DFT results

La3GaSi [P21/m]; DFT-r2SCAN; mean Bader charge on lanthanum atoms 1.03 e; mean Bader charge on gallium atoms -1.39 e; mean Bader charge on silicon atoms -1.69 e
monoclinic CuMnNi<sub>4</sub> [P2<sub>1</sub>/m]; DFT-r2SCAN; ρλ figure of merit along the worst transport axis 11.4 ×10⁻¹⁶ Ω m²; charge-current spin polarization P<sub>j</sub> 69 %
orthorhombic Cs<sub>2</sub>Cu<sub>2</sub>Po<sub>4</sub>Ti [C222]; r2SCAN+rVV10; n(Cs 5p) per atom summed over filled states 6.0; band center ε_5p − E<sub>VBM</sub> of occupied Cs states -9.25 eV; n(Ti 3d) per atom summed over filled states 2.8; band center ε_3d − E<sub>VBM</sub> of occupied Ti states -1.68 eV; n(Cu 3d) per atom summed over filled states 9.8; band center ε_3d − E<sub>VBM</sub> of occupied Cu states -2.21 eV
monoclinic C<sub>2</sub>H<sub>3</sub>N<sub>3</sub>S [P2<sub>1</sub>/c]; r2SCAN+rVV10 shifted to the HSE06 gap; n (E ∥ b, λ = 589 nm) 1.76; 589 nm refractive index along an indicatrix axis inclined at 22° to a 1.93; refractive index at 589 nm at 54° to the c axis 2.03
K2PmDyS4 [P2/m]; r2SCAN+rVV10; atomic volume 26.2 Å³/atom
NpPtGa5 [P4/mmm]; DFT-r2SCAN; calculated fundamental gap including spin–orbit effects 0.00 eV
monoclinic Ba<sub>6</sub>Br<sub>2</sub>SSe<sub>3</sub> [C2/m]; r2SCAN+rVV10; avg. Bader vol. (Ba) 29.3 Å^3; avg. Bader vol. (Se) 41.9 Å^3; avg. Bader vol. (S) 38.8 Å^3; avg. Bader vol. (Br) 39.4 Å^3
hexagonal BiC<sub>2</sub>InZr<sub>4</sub> [P-6m2]; DFT-r2SCAN; avg. Bader vol. (Zr) 14.6 Å^3; avg. Bader vol. (In) 29.9 Å^3; avg. Bader vol. (C) 15.3 Å^3; avg. Bader vol. (Bi) 30.0 Å^3
cubic AuCo<sub>2</sub>S<sub>4</sub> [Fd-3m]; DFT-r2SCAN; avg. Bader vol. (Co) 9.3 Å^3; avg. Bader vol. (Au) 22.2 Å^3; avg. Bader vol. (S) 18.0 Å^3
orthorhombic Ba<sub>2</sub>Ga<sub>3</sub>Mg [Imm2]; DFT-r2SCAN; J<sub>s</sub> 0.002 T; DOS spin polarization at E<sub>F</sub> 43 %
La3CTe [Pnma]; r2SCAN+rVV10; bulk elastic modulus 54 GPa
tetragonal HfZn<sub>3</sub>Zr<sub>12</sub> [P4/mmm]; DFT-r2SCAN; E<sub>f</sub> -0.07 eV atom⁻¹
RbIBr [I4/mmm]; r2SCAN+rVV10; avg. Bader vol. (Rb) 28.9 Å^3; avg. Bader vol. (I) 51.1 Å^3; avg. Bader vol. (Br) 41.4 Å^3
orthorhombic ClO<sub>2</sub>SbSr [Cmcm]; DFT-r2SCAN; calculated lowest direct bandgap including spin-orbit interaction 3.64 eV
trigonal Cs<sub>3</sub>O<sub>8</sub>Os<sub>2</sub>Rb [P-3m1]; r2SCAN shifted to the HSE06 gap; refractive index n (λ → ∞) 1.81; high-frequency dielectric constant 3.27; 589 nm refractive index 1.87; long-wavelength birefringence 0.055; birefringence value (Δn) at λ = 589 nm 0.059; lowest photon energy with direct absorption coefficient α<sub>dir</sub> ≥ 1 μm⁻¹ 2.56 eV
CsCo2SbBr8 [R-3]; r2SCAN+U+rVV10; energy above the hull (EAH) 66 meV per atom; crystallographic density D<sub>x</sub> 4.41 g cm⁻³; ΔH<sub>f</sub> (incl. SOC) -0.867 eV atom⁻¹
BiMoO4F [C2/m]; DFT-r2SCAN; m<sub>e</sub>*[100] 1.6 m0; electron m* (∥ b) 3.0 m0; electron effective mass perpendicular to the ab plane 5.4 m0
rhombohedral Ag<sub>3</sub>F<sub>8</sub>K<sub>3</sub>Zn [R-3m]; DFT-r2SCAN; electron DOS effective mass 0.60 m0; effective density of states at the conduction band edge at 300 K 1.2e+19 cm^-3; E<sub>CB2</sub> − E<sub>CB1</sub> 3.45 eV; m<sub>h</sub>* 31 m0; hole density-of-states effective mass 27 m0; valence-band effective DOS at 300 K 3.6e+21 cm^-3
tetragonal CoGa<sub>4</sub>Ti<sub>5</sub> [P4/mmm]; DFT-r2SCAN; plasma frequency 3.41 eV; rms band velocity at the Fermi level 3.27 ×10⁵ m/s; ρ<sub>0</sub> × λ 14.8 ×10⁻¹⁶ Ω m²; lowest Drude plasma frequency 1.64 eV; maximum plasma frequency 4.01 eV; best-axis ρλ 10.8 ×10⁻¹⁶ Ω m²
Mn3FeCl8 [C2/m]; r2SCAN+U+rVV10 shifted to the HSE06 gap; refractive index n (λ → ∞) 1.84; high-frequency dielectric constant 3.39; 589 nm refractive index 1.87; long-wavelength birefringence 0.055; birefringence value (Δn) at λ = 589 nm 0.060; ν<sub>d</sub> 38
Ti3GaB4 [Pmmm]; DFT-r2SCAN; elastic modulus c<sub>11</sub> 498 GPa; elastic modulus c<sub>12</sub> 103 GPa; elastic modulus c<sub>13</sub> 90.9 GPa; elastic modulus c<sub>22</sub> 347 GPa; elastic modulus c<sub>23</sub> 136 GPa; elastic modulus c<sub>33</sub> 355 GPa
FePd6Ag [P4/mmm]; DFT-r2SCAN; N(E<sub>F</sub>) 0.80 per eV per atom
rhombohedral F<sub>6</sub>FeGa [R-3]; r2SCAN+U; bulk elastic modulus 34 GPa
tetragonal Au<sub>3</sub>Ca<sub>2</sub>CuGa<sub>4</sub> [P-4m2]; DFT-r2SCAN; spectral position of the reflectivity minimum 700 nm; R at the reflectance dip 62 %
rhombohedral CaCe<sub>3</sub>Rb<sub>3</sub>Se<sub>8</sub> [R-3m]; r2SCAN+rVV10; magnetization M 0.07 Bohr magnetons per atom
NaLa2SbO6 [R-3]; r2SCAN shifted to the HSE06 gap; lowest photon energy with direct absorption coefficient α<sub>dir</sub> ≥ 1 μm⁻¹ 6.19 eV; calculated blueshift of the absorption onset from the bandgap 0.41 eV; lowest photon energy with direct absorption coefficient α<sub>dir</sub> ≥ 10 μm⁻¹ 6.32 eV; linear absorption coefficient (direct transitions, 589 nm) 0.00 per μm; ideal solar cell efficiency for a 0.5 μm thick absorber with direct absorption only 0.0 %
tetragonal Ga<sub>12</sub>ScY<sub>3</sub> [P4/mmm]; DFT-r2SCAN; CIE 1976 lightness 88; a* -3; colour coordinate b* 1; C* value in CIELAB color space 3
tetragonal La<sub>2</sub>S<sub>2</sub>ScTe<sub>2</sub> [I4/mmm]; r2SCAN+rVV10; avg. Bader vol. (La) 23.2 Å^3; avg. Bader vol. (Sc) 9.8 Å^3; avg. Bader vol. (Te) 42.6 Å^3; avg. Bader vol. (S) 24.3 Å^3
hexagonal BaGeO<sub>9</sub>Si<sub>3</sub> [P-6c2]; DFT-r2SCAN; m<sub>e</sub>* 0.55 m0
hexagonal La<sub>2</sub>P<sub>2</sub>PdRh [P-6m2]; DFT-r2SCAN; spectral position of the reflectivity minimum 530 nm; R at the reflectance dip 29 %
orthorhombic Ir<sub>4</sub>Zn<sub>9</sub>Zr<sub>11</sub> [Cmmm]; DFT-r2SCAN; net spin moment with SOC 2.17 μB per formula unit
UCu4Ag [F-43m]; DFT-r2SCAN; avg. Bader vol. (U) 19.7 Å^3; avg. Bader vol. (Cu) 13.3 Å^3; avg. Bader vol. (Ag) 18.3 Å^3